According to DFT-r2SCAN, orthorhombic Sc5Ge4 (Cmce, no. 64) (species: O2) has an exothermicity of the O2 uptake reaction of 11.41 eV per molecule and a first-step gravimetric O2 capacity of 1.6 %. According to DFT-r2SCAN, tetragonal Ti3B2 (P4/mbm, no. 127) (species: O2) has an exothermicity of the O2 uptake reaction of 12.30 eV per molecule and a first-step gravimetric O2 capacity of 2.4 %.